First-principles data

PF$_{3}$* on CO-precovered Ru(0001), 5.7 CO nm⁻², A = 1.59 nm² by RPBE//rev-vdW-DF2 (remark: the same calculation in rev-vdW-DF2 missed its lab check on clean surfaces; the clean surface's cell may differ in width) -> change in adsorption energy from the clean surface (positive if weaker) 0.53 eV
aqueous reaction with reactants H$_{2}$O and SiCl$_{3}$(OH) and products HCl and SiCl$_{2}$(OH)$_{2}$, purely implicit solvation in pure water, undissociated molecules at 1 M by ωB97M-V/C-PCM//B3LYP-D4 (remark: checked against only a few measurements) -> Gibbs energy of reaction at 25 °C -29.3 kJ/mol
HfOCl → HfCl + O (gas phase) by PBE0-D3(BJ)//ωB97X-D3(BJ) (remark: not checked against measurements) -> bond dissociation energy at 0 K 7.53 eV
monoclinic HfO$_{2}$ (P2$_{1}$/c), cobalt substitutional on hafnium, charge +1, spin 1, about C1 symmetry, nucleus: Co with 6 O at 1.83 to 2.06 Å, part of the defect and with the most spin by PBEsol on HSE06 geometries (remark: transition-metal guests' couplings missed their lab check; a lower, rearranged state exists; the ground state is unsure; another electronic state than HSE06's; the orbital term is left out, and may be large) -> isotropic ⁵⁹Co hyperfine coupling a -86.5 MHz, axial ⁵⁹Co hyperfine coupling b (A∥ = a + 2b) -12.7 MHz
amorphous In-Ga-Zn-O (In:Ga:Zn = 2:1:3) by DD-PBE0 (remark: a learned potential made the glass) -> electronic dielectric constant 3.84
oxidation of the Si–Sn linkage in the SiGeSn model compound SiH$_{2}$(OH)–SnH$_{3}$ with AcOOH in H2O, multistep oxidation in 1 M etchant with 3 extra explicit solvent waters by LC-ωPBE-D3(BJ)/SMD//B3LYP-D4 (remark: this method missed its lab check) -> Gibbs energy barrier at 25 °C (largest rise from the reactants or any minimum reached first) 77.6 kJ/mol, log10 of the Eyring rate per bond in s⁻¹ (25 °C, 1 mol/L of etchant) -0.8
amorphous ternary oxide containing indium and gallium in a mole ratio of 3 to 1, O atom (bonded to 4 In at 2.08 to 2.38 Å), defect-free quenched configuration #3 by r2SCAN with semicore states (remark: such values missed their lab check; a learned potential made the glass) -> quadrupole coupling C_Q of ¹⁷O 3.33 MHz
initially bare C-type (bixbyite) In$_{2}$O$_{3}$(111) after HCl adsorption to a surface coverage of 10.1 per square nanometer, cell area 1.78 nm² by r2SCAN+rVV10 (remark: a rebuilt layer, which a real surface needn't reach) -> number of broken back bonds in the cell 17
the reaction Rh(CH3)(CO)2* → Rh(CO)2* + CH3* on Rh(211) by rev-vdW-DF2 (remark: this method puts whole depositions too far uphill) -> reaction energy (each species adsorbed separately) -0.29 eV
gas-phase reaction CH3C(O)CHO → OCHCO + CH3 by a collision-limit estimate on PBE0-D3(BJ) with Lindemann falloff (remark: not checked against measurements) -> log10 of an upper bound on the rate constant in s⁻¹ (300 °C, in 100 Pa of N2) -11.4
aqueous cleavage of the Si-C bond of Si(OH)3-C2H5 (a cluster model of a low-k film, as made or after a plasma) by OH⁻, associative pathway, 3 additional explicit waters, etchant concentration 1 mol/L by PBE0-D3(BJ)/SMD//B3LYP-D4 (remark: this method missed its lab check) -> Gibbs energy of the reactant complex relative to the separated reactants (25 °C) -4.2 kJ/mol, Gibbs energy of the first transition state relative to the separated reactants (Si-O forms, 25 °C) 55.5 kJ/mol, Gibbs energy of the intermediate relative to the separated reactants (adduct, 25 °C) 45.4 kJ/mol, Gibbs energy of the second transition state relative to the separated reactants (Si-C breaks and H transfer, 25 °C) 135.7 kJ/mol, Gibbs energy of the product complex relative to the separated reactants (25 °C) -95.2 kJ/mol
the aqueous equilibrium [AuI(H2O)] + I⁻ ⇌ [AuI2]⁻ + H2O by ωB97M-V/SMD//B3LYP-D4 with no outer waters (remark: this method missed its lab check; the method's mean absolute error on like measurements is 8.1 log units) -> log10 of the binding constant at 25 °C 14.1, standard Gibbs energy of reaction at 25 °C -80.5 kJ/mol